| compound | symmetry | system | method | remark | result |
|---|---|---|---|---|---|
| tetragonal thallium indium bromide Tl$_{4}$InBr$_{5}$ | I4/m | (1 1 0) slab, 7.3 Å film | DFT-r2SCAN | - | γ$_{surf}$ 0.13 J/m^2 |
| monoclinic silver gold sulfide AgAuS$_{2}$ | C2/m | - | DFT (LDA) | - | calculated band gap 0.00 eV |
| monoclinic ordered Cd$_{0.5}$Zn$_{0.5}$S$_{0.5}$Se$_{0.5}$ | Pm | (0 1 0) slab, 18.1 Å film | DFT-r2SCAN | - | average nearest-neighbor distance 2.405 Å; film thickness measured between the outermost atomic centers 16.53 Å; shortest nearest-neighbor distance 2.254 Å |
| MgSc2Ge2 | P4/mbm | neutral Ge vacancy, 30-atom cell | r2SCAN+SOC | - | electronic density of states near the Fermi level (within about 0.4 eV) 0.386 states/eV per atom |
| tetragonal Ta$_{2}$Pt$_{9}$Ni intermetallic | P4/mmm | neutral Pt vacancy (site 3 of 4), 24-atom cell | DFT-PBEsol | - | electronic density of states near the Fermi level (within about 0.4 eV) 0.766 states/eV per atom; spin polarisation near the Fermi level -23.77 %; total magnetic moment per cell 1.862 μ_B; largest on-site spin moment 0.588 μ_B |
| triclinic ordered W$_{2}$SnTe$_{0.5}$S$_{3.5}$Se$_{2}$ | P1 | close pair | r2SCAN+rVV10 | doubtful: the reference from which the result counts may be unsound | energy change ΔE on forming the pair from isolated defects 0.474 eV |
| tetragonal LaGe$_{2}$TaO$_{8}$ | I$\bar{4}$ | Ba dopant on a La site, 1 in 4 | DFT-r2SCAN | - | lattice parameter a 4.898 Å; c lattice constant 11.95 Å; average distance from the impurity site to the 8 nearest atoms 2.741 Å; per-atom volume change ΔV/V$_{0}$ 5.643 % |
| Ag2CdSiS2Se2 | Fmm2 | - | DFT-PBEsol | - | lowest zone-center optical phonon frequency (negative if imaginary) 29.90 cm-1 |
| tetragonal ordered Ga$_{0.5}$Al$_{0.5}$As$_{0.5}$Sb$_{0.5}$ | P$\bar{4}$m2 | neutral antisite As on the Ga sublattice, 32-atom cell | DFT-PBEsol | - | calculated occupied-unoccupied gap 0.000 eV |
| trigonal La$_{3}$Al$_{3}$Ga$_{2}$SnO$_{14}$ | P321 | - | DFT-PBEsol | - | volume per atom 12.8 Å3/atom |
| monoclinic scandium hafnium titanium nitride Sc$_{3}$HfTiN$_{4}$ | C2/m | - | r2SCAN+SOC | doubtful: it includes the strain energy of another functional's geometry | enthalpy of formation -1.86 eV per atom |
| ScAgSe2 | P212121 | (001) surface, 13.1 Å film | optPBE-vdW | - | calculated band gap 0.98 eV |
| MnRh6Al5 | Cmmm | (010) surface, 6.3 Å film | DFT-PBEsol | - | work function Φ 4.89 eV |
| orthorhombic Sc$_{5}$Sb$_{4}$Bi | Immm | Sn dopant on a Sb site (site 2 of 2), 25% Sn | DFT-PBEsol | - | electronic density of states near the Fermi level (within about 0.4 eV) 0.356 states/eV per atom |
| monoclinic scandium tantalate | P2/m | freestanding sheet, 1 layer | HSE06+D3(BJ) | - | conduction band minimum below the vacuum level 3.92 eV |
| Hf6CuGa2 | P-62m | Si substituting for Ga, 1 in 6 | DFT-PBEsol | doubtful | energy of substitution -0.76 eV |